Calculated properties

HSE predicts that the antimony-aluminum pair (Sb_Sn–Al_Sn) in rutile SnO2 (charge +1, spin 1/2, about C1 symmetry, nucleus: Sn with 6 O at 2.06 to 2.11 Å, 3.67 Å from the atom with the most spin) (remark: the isotropic part lacks core polarization) has a principal ¹¹⁹Sn hyperfine value (smallest in size) of 17.2 MHz, a principal ¹¹⁹Sn hyperfine value (middle in size) of 18.3 MHz and a principal ¹¹⁹Sn hyperfine value (largest in size) of 18.8 MHz.